compound & system & method & remark & result \\
\hline
a free-standing (110) film of 8 cation layers cut from polar orthorhombic (Pca21) ZrO2 & polar axis c, at -3% biaxial strain, bare & r2SCAN+rVV10 & not checked against measurements; it may have no barrier to the lower form; only metastable & mean cation q$_{Bader}$ (cation layer 7 from the higher-E$_{vac}$ face) 2.66 e; mean cation q$_{Bader}$ (cation layer 8 from the higher-E$_{vac}$ face) 2.59 e \\
slab model of the orthorhombic Pca21 Hf$_{0.5}$Zr$_{0.5}$O$_2$ (011) surface (free-standing, 8 cation layers) & polar axis c, Hf and Zr in alternate planes, with 2 × (F⁻ added on the positive face and O replaced by F on the negative face) per 37 Å² cell, faces named by its polarization as cut & r2SCAN+rVV10 & not checked against measurements; the film left that phase as it relaxed, and what it became depends on the search & mean cation Bader charge Q$_B$ in cation layer 7 from the positively polarised surface 2.67 e; mean cation Bader charge Q$_B$ in cation layer 8 from the positively polarised surface 2.64 e \\